Formula  Case  Method  Remark  Result
Pca2₁ Hf0.5Zr0.5O2  (111) film at 0% biaxial strain, one quasi-random Hf16Zr16O64 cell, uniform polarization reversal with oxygen crossing the cation planes, through Pbcm  LDA  the same calculation in r2SCAN+rVV10 missed its lab check; real films switch at far lower fields  intrinsic coercive field from the path's steepest slope (forward) 16.7 MV/cm; intrinsic coercive field from the path's steepest slope (backward) 16.8 MV/cm
amorphous MgSiO3  reaction Si-O + HF → Si-F + H-O of one molecule with one Si-O bond, at one 1.59 Å bond picked for a low transition state, with the attacked Si bonded to 4 O, and the leaving O to 1 Si and 2 Mg at angles of 90° and 135° to the bond  r²SCAN+rVV10  a learned potential made the glass; other bonds change too; the highest of 2 saddles; the attacked bond doesn't fully break; counted from a lower form of the glass  zero-point correction to the transition-state energy (relative to the free gas and the empty glass) 0.09 eV